First-principles data

Q: What does GGA-PBE give for InAlBi2 (R-3m) (-3% uniaxial strain along [0001])?
A: The density of states within about 0.2 eV of the Fermi level is 0.625 states/eV per atom and the mean Fermi velocity is 8.203 10⁵ m/s.

Q: What does r²SCAN give for Zn$_{2}$Hg$_{2}$Se$_{3}$Te (Pm) (uniaxially strained by -1.2% along [100])?
A: The volume is 27.3 Å³/atom.

Q: What does GGA-PBEsol give for ErSi$_{2}$ (erbium disilicide) (P6/mmm)?
A: The magnetic moment is 0.73 μB/atom.

Task: estimate the rev-vdW-DF2 result for pyrite-type palladium diselenide (uniaxially strained by -2.4% along [001]).
Answer: density of states within about 0.4 eV of the Fermi level 0.559 states/eV per atom, energy relative to the unstrained cell 1.880 meV/atom and uniaxial stress, positive in tension -1.443 GPa